r2SCAN predicts that Al5GaN6 (P31m) has a calculated electronic band gap of 4.4 eV. PBE gives HfMoGe2 (Immm, #71) a calculated electronic band gap of 0.0 eV.